First-principles data

According to rSCAN, half-Heusler LiMgAs has a calculated band gap of 1.74 eV.
At the HSE06 level, AlPS2Te2 in P1, No. 1 shows a calculated band gap of 1.61 eV.
According to SOGGA11-X, AgAuCl4 in C2/c (+1% biaxial strain in the (001) plane) has a calculated band gap of 3.82 eV.
According to B3PW91, ordered Mg0.5Cd0.5Te in P-4m2, No. 115 has a calculated band gap of 2.61 eV.
At the SOGGA11 level, Mg2ZrIn in P4/mmm, No. 123 shows a calculated band gap of 0.00 eV.
According to BLYP, Co2RhNi3Mg6 in Immm, No. 71 has a calculated band gap of 0.00 eV.
At the PBEsol+D3 level, AlBN2 in P3m1, No. 156 (pressure: 2 GPa) shows a calculated band gap of 4.03 eV.
According to HSE06, Lu3AgO6 in P-1, No. 2 has a calculated band gap of 2.37 eV.
According to HSE06, CaB2C2 in Pnnm, No. 58 has a calculated band gap of 0.85 eV.
According to HSE06, Ga3BP4 in R3m, No. 160 (pressure: 20 GPa) has a calculated band gap of 1.12 eV.
At the optB88-vdW level, Ga3Al2P2Sb3 in R3m, No. 160 (same cell size and shape as Ga3Al2As2Sb3) shows a calculated band gap of 0.00 eV.
At the HSE06 level, In2Al3N4Sb in R3m, No. 160 shows a calculated band gap of 0.00 eV.